Simulation summary

formula; case; method; ΔM_tot [μB]
orthorhombic GdVO3; neutral O vacancy (Vac(O)), site 8d at 0.19 0.55 0.7, O-rich; r2SCAN+U; -2